First-principles data

- gas-phase dissociation ScEt2(OH)⁻ (rearranged) → ScEt2⁻ + OH: ωB97M-V//ωB97X-D3(BJ) (remark: not checked against measurements) reaction energy for dissociation at 0 K 5.17 eV
- amorphous indium gallium zinc oxide with an atomic ratio of In:Ga:Zn = 1:4:1, O atom (bonded to 3 Ga; 2.85 Å from the defect) at an O vacancy (charge 0; the missing O was bonded to 1 In and 2 Ga; nearest metals Ga at 1.3 Å, In at 1.9 Å, Ga at 2.0 Å, Zn at 3.3 Å and Ga at 3.4 Å): DFT-r2SCAN (remark: not checked against measurements; a learned potential made the glass; with the core hole its sign may differ) O 1s binding energy shift without final-state effects, relative to the O average in the defect-free film 0.23 eV, initial-state contribution to the O 1s binding energy shift, referenced to the same atom with no defect present -0.17 eV
- the product complex of the gas-phase abstraction Ni(tmeda)Cl2 + OH → Ni(CH3N(CH2)CH2CH2N(CH3)CH3)Cl2 + H2O, doublet; tmeda: tetramethylethylenediamine: ωB97X-D3(BJ) (remark: spin-contaminated) entropy difference ΔS vs. free reactants (298 K, 1 bar) -151.2 J/(mol K), r(Ni–O) for the extra bond linking the two reactants 2.27 Å, MBO of the extra Ni–O bond between the two reactants 0.31, q_Hirshfeld (first reactant fragment) 0.10 e, N_α − N_β on the first reactant fragment 0.96
- monoclinic HfO2(-111) with hydroxyl coverages of 2.3 OH/nm² (terminal) and 2.3 OH/nm² (bridging), reaction O-GaEt2* + H2O → O-GaEt(OH)* + C2H6 (co-reactant's ligand exchange; following O-H* + GaEt3 → O-GaEt2* + C2H6; the grafted Ga is bonded to one O and one OH of the surface), slab model with a 1.31 nm² lateral cell: HSE06-D3(BJ)//r²SCAN+rVV10 (remark: not checked against measurements) reactant adsorption energy (negative if bound) -1.33 eV, overall reaction energy, from separated reactants to separated products -1.50 eV, reaction energy from separated reactants to adsorbed products, before desorption -1.89 eV, E_des (product) 0.39 eV
- reaction in water from reactants Si(CH3)3(NHSiF3) and H3PO4 to products Si(CH3)3(NH2) and SiF3(OP(O)(OH)2), non-ionized species at 1 mol·L⁻¹ in pure water, solvent not modeled explicitly: LC-ωPBE-D3(BJ)/SMD//B3LYP-D4 (remark: checked against only a few measurements) ΔG_rxn at 25 °C 9.9 kJ mol⁻¹
- β-gallium sesquioxide, Sr_Ga center, charge +2, spin 3/2, on the Ga site with 6 O at a mean 2.00 Å, about Cs symmetry, nucleus: Sr with 7 O at 2.33 to 2.76 Å, part of the defect, 2.38 Å from the atom with the most spin: DFT-HSE06 (remark: a lower, rearranged state exists; a state with opposed spins is lower; the ground state is unsure) nuclear quadrupole coupling constant of ⁸⁷Sr -39.8 MHz, EFG asymmetry parameter η 0.06, ∫(ρ↑ − ρ↓) dV over the atom's Voronoi cell 0.018 electrons, s-projected spin magnetization within the atom's PAW sphere 0.002 electrons, p-orbital spin population in the atom's PAW sphere 0.013 electrons, d contribution to the site's PAW-sphere spin magnetisation 0.006 electrons
- Cl-doped HfS2 (P3̅m1), 1.04% Cl_S, 3.1×10²⁰ cm⁻³, non-SOC calculation, bulk layered phase, ordered array of charge-neutral dopants, undoped lattice constants from r2SCAN+rVV10: r²SCAN on r²SCAN+rVV10 geometries (remark: not checked against measurements) number of delocalised electrons contributed per dopant 1
- gas-phase dissociative electron attachment e⁻ + TeMe(OtBu) → TeMe⁻ + OtBu: B2GP-PLYP-D3(BJ)//ωB97X-D3(BJ) (remark: not checked against measurements) 0 K thermochemical threshold energy 0.65 eV